Mo4 Ta1 W3 (Pmm2) / GGA-PBEsol / lowest q = 0 optical phonon frequency ν_opt (minus sign if imaginary) 98.82 1/cm / electron-phonon coupling parameter 0.302 / electron MFP at 300 K 8.100 nm
Ge1 Pt1 (P3m1), cell parameters taken from SnGe / GGA-PBEsol / lowest q = 0 optical phonon frequency ν_opt (minus sign if imaginary) 33.82 1/cm
Ca2 La1 Nb1 O6 (C2/m) / SevenNet-0 (machine-learned potential) / lowest q = 0 optical phonon frequency ν_opt (minus sign if imaginary) 38.87 1/cm
CaAuCu4 (F-43m) / GGA-PBEsol / lowest q = 0 optical phonon frequency ν_opt (minus sign if imaginary) 79.05 1/cm / electron-phonon coupling parameter 0.273 / electron MFP at 300 K 11.80 nm
In1 Sn1 Zr2 (P4/mmm) / SG4 / lowest q = 0 optical phonon frequency ν_opt (minus sign if imaginary) 90.26 1/cm
Mo2PtRh (Cmmm) / GGA-PBEsol / lowest q = 0 optical phonon frequency ν_opt (minus sign if imaginary) 99.46 1/cm
L12 Pd3Sn (Pm-3m) / SG4 / lowest q = 0 optical phonon frequency ν_opt (minus sign if imaginary) 117.9 1/cm
thortveitite-type In2Si2O7, uniaxial strain ∥ [001]: +1% / GGA-PBEsol / lowest q = 0 optical phonon frequency ν_opt (minus sign if imaginary) 106.9 1/cm
Ba4CaSe5 (R-3m), +1.12% shear strain between [0001] and [1-100] / GGA-PBEsol / lowest q = 0 optical phonon frequency ν_opt (minus sign if imaginary) 40.97 1/cm / average electronic part of the relative permittivity 5.635 / static refractive index n(0) averaged over directions 2.374
Ba1 O8 Sb2 Sn1 (P-3m1) / r²SCAN+D3(BJ)-ATM / lowest q = 0 optical phonon frequency ν_opt (minus sign if imaginary) -103.6 1/cm / average electronic part of the relative permittivity 3.320 / static refractive index n(0) averaged over directions 1.822 / refractive index difference ne − no -0.040
Pb4 Sn1 Te5 (R-3m), -3% equibiaxial strain in (0001), other strain components zero / GGA-PBEsol / lowest q = 0 optical phonon frequency ν_opt (minus sign if imaginary) 36.99 1/cm
Ge1 O1 (Imm2), pressure: 1 GPa / optPBE-vdW / lowest q = 0 optical phonon frequency ν_opt (minus sign if imaginary) 122.8 1/cm